First-principles data

The reaction 1/2 F2(g) → F(surface) on initially bare Si0.5Ge0.5(100), with buckled dimers (p(2×2)), after adsorbing 8.2 F per nm² (1.23 nm² surface cell) was studied in RPBE//r2SCAN+rVV10 (remark: r2SCAN+rVV10 missed its lab check on metals; a rebuilt layer, which a real surface needn't reach; one random arrangement of the alloy), where its average reaction energy from zero to this coverage equals -4.04 eV and its avg. reaction energy, initial coverage 6.5 nm⁻², final coverage as stated equals -4.09 eV. The reaction HF(g) → F(surface) + 1/2 H2(g) on clean p(2×2)-reconstructed Ge(100) surface with asymmetric (buckled) dimers after uptake of 9.4 F atoms/nm² (1.28 nm² surface cell) was studied in r2SCAN+rVV10 (remark: this method missed its lab check on metals; a rebuilt layer, which a real surface needn't reach), where its average reaction energy from zero to this coverage equals -0.85 eV. The reaction NH2(surface) + HBr(g) → Br(surface) + NH3(g) on β-Si3N4(0001) with 6.0 NH2 per nm² and 6.0 NH per nm², after exchanging 2.0 NH2 per nm² for Br (1.50 nm² surface cell) was studied in RPBE//r2SCAN+rVV10 (remark: not checked against measurements), where its average reaction energy from zero to this coverage equals -0.42 eV and its avg. reaction energy, initial coverage 0.7 nm⁻², final coverage as stated equals -0.42 eV. The reaction OH(surface) + 1/2 F2(g) → F(surface) + 1/2 O2(g) + 1/2 H2(g) on rearranged model of amorphous InGaZnO4 with OH termination in which fluorine replaces 3.4 OH groups per square nanometer (1.16 nm² surface cell) was studied in r2SCAN+rVV10 (remark: not checked against measurements; one patch of a glass that a learned potential made), where its average reaction energy from zero to this coverage equals -0.57 eV. The reaction H(surface) + HI(g) → I(surface) + H2(g) on mixed H/I-terminated Si(100)-(2×1), made from the one-H-per-dimer-atom surface by replacing 3.4 H per nm² with I (1.18 nm² surface cell) was studied in r2SCAN+rVV10 (remark: this method missed its lab check on metals), where its average reaction energy from zero to this coverage equals -0.97 eV and its avg. reaction energy, initial coverage 1.7 nm⁻², final coverage as stated equals -0.97 eV. Within RPBE//r2SCAN+rVV10, the reaction HCl(g) → HCl(surface, split or whole) on (0001) surface of GaN, three quarters of its topmost gallium atoms capped by OH and the remainder by H2O, following adsorption of 3.8 HCl per square nanometer (1.05 nm² surface cell) (remark: not checked against measurements; a rebuilt layer, which a real surface needn't reach; the polar slab has an unscreened field; the starting surface has a lower form) is found to have an average reaction energy from zero to this coverage of -0.60 eV and an avg. reaction energy, initial coverage 1.9 nm⁻², final coverage as stated of -0.38 eV. The reaction HF(g) → HF(surface, split or whole) on fluorinated α-Al2O3(0001) (15.3 bridging F/nm²) after adsorption of 1.5 HF/nm² (1.37 nm² surface cell) was studied in rev-vdW-DF2//r2SCAN+rVV10 (remark: not checked against measurements; a rebuilt layer, which a real surface needn't reach), where its average reaction energy from zero to this coverage equals -0.50 eV and its avg. reaction energy, initial coverage 0.7 nm⁻², final coverage as stated equals -0.89 eV. Within r2SCAN+rVV10, the reaction 1/2 F2(g) → F(surface) on clean Ir(111) surface after uptake of 1.3 F atoms/nm² (0.76 nm² surface cell) (remark: this method missed its lab check) is found to have an average reaction energy from zero to this coverage of -2.65 eV. The reaction OH(surface) + 1/2 Cl2(g) → Cl(surface) + 1/2 O2(g) + 1/2 H2(g) on (010) surface of β-Ga2O3, hydroxylated with 5.8 terminal and 5.8 bridging OH groups per nm², following replacement of 2.9 of these groups per nm² with chlorine atoms (1.37 nm² surface cell) was studied in rev-vdW-DF2//r2SCAN+rVV10 (remark: not checked against measurements), where its average reaction energy from zero to this coverage equals 1.02 eV. Within r2SCAN+rVV10, the reaction HBr(g) → HBr(surface, split or whole) on initially bare monoclinic HfO2 (-111) surface at a HBr coverage of 5.3 nm⁻² (1.31 nm² surface cell) (remark: not checked against measurements; a rebuilt layer, which a real surface needn't reach) is found to have an average reaction energy from zero to this coverage of -1.71 eV and an avg. reaction energy, initial coverage 3.1 nm⁻², final coverage as stated of -1.20 eV. Within r2SCAN+rVV10, the reaction 1/2 H2(g) → H(surface) on clean Al(110) surface after uptake of 17.8 H atoms/nm² (0.90 nm² surface cell) (remark: this method missed its lab check; a rebuilt layer, which a real surface needn't reach) is found to have an average reaction energy from zero to this coverage of 0.00 eV and an avg. reaction energy, initial coverage 13.3 nm⁻², final coverage as stated of 0.08 eV. Within RPBE//r2SCAN+rVV10, the reaction HF(g) → F(surface) + 1/2 H2(g) on clean Ru(0001) surface after uptake of 4.0 F atoms/nm² (0.76 nm² surface cell) (remark: r2SCAN+rVV10 missed its lab check) is found to have an average reaction energy from zero to this coverage of -0.04 eV. Within rev-vdW-DF2//r2SCAN+rVV10, the reaction OH(surface) + HCl(g) → Cl(surface) + H2O(g) on AlN(10-10), with one OH on each top Al and one H on each top N, after replacing 6.5 OH per nm² by Cl (0.93 nm² surface cell) (remark: not checked against measurements; the starting surface has a lower form) is found to have an average reaction energy from zero to this coverage of -0.02 eV and an avg. reaction energy, initial coverage 4.3 nm⁻², final coverage as stated of 0.11 eV. The reaction OH(surface) + 1/2 Cl2(g) → Cl(surface) + 1/2 O2(g) + 1/2 H2(g) on rearranged model of amorphous SiO2 with OH termination in which chlorine replaces 0.7 OH groups per square nanometer (1.45 nm² surface cell) was studied in rev-vdW-DF2//r2SCAN+rVV10 (remark: not checked against measurements; one patch of a glass that a learned potential made), where its average reaction energy from zero to this coverage equals 1.74 eV. Within r2SCAN+rVV10, the reaction HF(g) → HF(surface, split or whole) on OH-terminated MgO(111) (initial bridging hydroxyl density 13.1 nm⁻²) with HF adsorbed at a coverage of 2.2 nm⁻² (0.92 nm² surface cell) (remark: not checked against measurements; a rebuilt layer, which a real surface needn't reach) is found to have an average reaction energy from zero to this coverage of -1.54 eV and an avg. reaction energy, initial coverage 1.1 nm⁻², final coverage as stated of -1.53 eV. Within r2SCAN+rVV10, the reaction H(g) → H(surface) on initially bare TiN(100), after adsorbing 5.6 H per nm² (0.71 nm² cell) (remark: not checked against measurements; a rebuilt layer, which a real surface needn't reach) is found to have an average reaction energy from zero to this coverage of -2.21 eV. The reaction H2O(g) → O(surface) + H2(g) on initially bare diamond(100), with symmetric dimers (2×1), after adsorbing 7.9 O per nm² (1.01 nm² cell) was studied in r2SCAN+rVV10 (remark: this method missed its lab check on metals; a rebuilt layer, which a real surface needn't reach; r2SCAN+rVV10's magnetism here may be an artefact), where its average reaction energy from zero to this coverage equals -0.39 eV. Within rev-vdW-DF2//r2SCAN+rVV10, the reaction 1/2 Br2(g) → Br(surface) on clean Cu(100) surface after uptake of 1.0 Br atoms/nm² (1.01 nm² surface cell) (remark: r2SCAN+rVV10 missed its lab check) is found to have an average reaction energy from zero to this coverage of -1.97 eV. Within RPBE//r2SCAN+rVV10, the reaction HCl(g) → Cl(surface) + 1/2 H2(g) on clean NiAl(110) surface after uptake of 8.7 Cl atoms/nm² (0.92 nm² surface cell) (remark: r2SCAN+rVV10 missed its lab check) is found to have an average reaction energy from zero to this coverage of -0.61 eV. The reaction O(surface) + 2 HBr(g) → 2 Br(surface) + H2O(g) on initially bare wurtzite-structure ZnO(10-10) in which each of 4.5 O per nm² has been replaced by 2 Br (1.34 nm² surface cell) was studied in HSE06//r2SCAN+rVV10 (remark: not checked against measurements; a rebuilt layer, which a real surface needn't reach), where its average reaction energy from zero to this coverage equals -2.28 eV and its avg. reaction energy, initial coverage 3.0 nm⁻², final coverage as stated equals -1.84 eV. The reaction HBr(g) → HBr(surface, split or whole) on initially bare anatase TiO2(101), after adsorbing 2.6 HBr per nm² (1.16 nm² cell) was studied in HSE06//r2SCAN+rVV10 (remark: not checked against measurements), where its average reaction energy from zero to this coverage equals -0.97 eV and its avg. reaction energy, initial coverage 1.7 nm⁻², final coverage as stated equals -0.97 eV. The reaction 1/2 Br2(g) → Br(surface) on clean Mo(110) surface after uptake of 1.2 Br atoms/nm² (0.84 nm² surface cell) was studied in rev-vdW-DF2//r2SCAN+rVV10 (remark: r2SCAN+rVV10 missed its lab check), where its average reaction energy from zero to this coverage equals -2.82 eV. The reaction F(g) → F(surface) on originally adsorbate-free NiSi(010) (space group setting Pnma, shortest cell edge b) after an uptake of 14.2 F atoms/nm² (1.13 nm² surface cell) was studied in rev-vdW-DF2//r2SCAN+rVV10 (remark: not checked against measurements; a rebuilt layer, which a real surface needn't reach; the starting surface has a lower form), where its average reaction energy from zero to this coverage equals -5.12 eV. Within RPBE//r2SCAN+rVV10, the reaction OH(surface) + 1/2 Br2(g) → Br(surface) + 1/2 O2(g) + 1/2 H2(g) on rearranged hexagonal La2O3(0001) surface, hydroxylated with OH groups, with 2.5 Br/nm² substituted one-for-one for OH (1.20 nm² surface cell) (remark: not checked against measurements; a rebuilt layer, which a real surface needn't reach) is found to have an average reaction energy from zero to this coverage of 0.94 eV. Within HSE06//r2SCAN+rVV10, the reaction O(g) → O(surface) on O-decorated MoS2 single layer, 0.7 O adatoms per nm² (1.40 nm² surface cell) (remark: not checked against measurements) is found to have an average reaction energy from zero to this coverage of -3.05 eV. Within r2SCAN+rVV10, the reaction O(surface) + Br2(g) → 2 Br(surface) + 1/2 O2(g) on initially clean monoclinic ZrO2(-111) with 0.8 O per nm² each replaced by 2 Br (1.33 nm² surface cell) (remark: not checked against measurements) is found to have an average reaction energy from zero to this coverage of -1.10 eV. The reaction 1/2 I2(g) → I(surface) on clean Pt(111) surface after uptake of 11.2 I atoms/nm² (0.80 nm² surface cell) was studied in rev-vdW-DF2//r2SCAN+rVV10 (remark: r2SCAN+rVV10 missed its lab check; a rebuilt layer, which a real surface needn't reach; r2SCAN+rVV10's magnetism here may be an artefact), where its average reaction energy from zero to this coverage equals -0.95 eV and its avg. reaction energy, initial coverage 7.5 nm⁻², final coverage as stated equals -0.37 eV.